Calculated properties

At the HISS level, a neutral Cd vacancy in KCdFCl2 (P21/m) (30-atom cell) shows a computed largest eigenvalue gap in the neighborhood of the Fermi level of 4.700 eV and a computed HOMO-LUMO gap of 4.700 eV.

At the PBEsol level, K4Ag2SbBi (Amm2, orthorhombic) shows an incompressibility of 18 GPa.

According to HSE06, Sr(Lu) in LuScCu2O2Se2 (P4mm, tetragonal) (sublattice concentration 1/4) has a computed largest eigenvalue gap in the neighborhood of the Fermi level of 2.067 eV and a computed HOMO-LUMO gap of 0.000 eV.

According to SOGGA, NbGa (I41/amd, tetragonal) has a computed band-gap energy of 0.00 eV.

According to HSE06, the (110) face of FeRhPd (P4/nmm, tetragonal) (slab thickness = 5.7 Å) has a computed band-gap energy of 0.00 eV.

At the PBEsol level, SiN2 (Pa-3) shows a computed band-gap energy of 5.09 eV.

At the PBEsol level, neutral Pd(Zn) in RhPdZnGa (P4mm, tetragonal) (relative to the pure elements, supercell of 32 atoms) shows a formation energy of 0.67 eV.

According to WC, La(Sr) in SrSb2 (P21/m, monoclinic) (sublattice concentration 1/8) has a DOS near EF (about ±0.4 eV) of 0.344 states/eV per atom.

According to HLE17, the (100) surface of GaAl4PAs4 (Imm2) (4.0 Å film) has an E_vac − E_CBM of 4.24 eV.

According to SevenNet-l3i5 (machine-learned potential), HfNb4N5 (I4/m, tetragonal) has a lowest optical-branch frequency at the BZ center (negative for an imaginary mode) of 100.6 cm⁻¹.

At the r²SCAN level, neutral V(As) in Nb4AlC2As (P-6m2, hexagonal) (32-site supercell) shows a DOS near EF (about ±0.4 eV) of 0.400 states/eV per atom.

According to TM, Sc4Pt3Sn (Pmm2, orthorhombic) has an atomic volume of 19.3 Å3/atom.

At the r²SCAN level, the (110) surface of Y3Au2Ga (P4/mmm) (7.5 Å film) shows an average nearest-neighbor distance of 3.021 Å, a slab thickness between the outermost nuclei of 5.172 Å and a separation of the closest pair of atoms of 2.899 Å.

At the HSE06 level, the (11-20) face of KErTe2 (R-3m, rhombohedral) (slab thickness = 4.4 Å) shows a total magnetic moment per atom of 0.75 Bohr magnetons per atom.

At the CHGNet 0.3.0 (machine-learned potential) level, the (111) surface of Ca2Rh (Fm-3m) (7.9 Å film) shows a γ_surf of 0.46 J/m2.

At the PET-OMAD-S (machine-learned potential) level, SrAs2S6 (P-31m, trigonal) shows a GH of 16.85 GPa, a modulus of elasticity (Hill average) of 45.37 GPa, an elastic stiffness constant C11 of 90.15 GPa, an elastic stiffness constant C12 of 53.00 GPa, an elastic stiffness constant C13 of 29.69 GPa and an elastic stiffness constant C33 of 58.26 GPa.

According to r2SCAN+D3(BJ), Ti2Pt3Se10 (C2/m, monoclinic) has an average spacing between adjacent layers of 5.759 Å.

At the PBEsol level, SrNi3O4 (Pm-3n, cubic) shows an atomic volume of 10.5 Å3/atom.

At the HSE06 level, the (0001) face of Rh2Pt (P-3m1, trigonal) (slab thickness = 19.9 Å) shows a computed band-gap energy of 0.00 eV.

At the vdW-DF-C09 level, LaNiO2 (P4/mmm, tetragonal) shows a DOS near EF (about ±0.4 eV) of 0.347 states/eV per atom and a largest on-site spin moment of 0.000 μB.

At the r²SCAN level, neutral V(Sr) in Sr3GeO5 (P-43m, cubic) (36-site supercell) shows a net spin magnetic moment per cell of 2 μB and a largest on-site spin moment of 0.891 μB.

At the r²SCAN level, the (110) face of Pt2Pd (I4/mmm, tetragonal) (slab thickness = 9.8 Å) shows an E_vac − EF of 5.47 eV.

According to PBEsol, In(Si) in Sc2Co3Si (P63/mmc, hexagonal) (sublattice concentration 1/6) has a DOS near EF (about ±0.4 eV) of 1.013 states/eV per atom.

At the HSE06 level, MgY2CrB (P4/mmm, tetragonal) shows an atomic volume of 22.7 Å3/atom.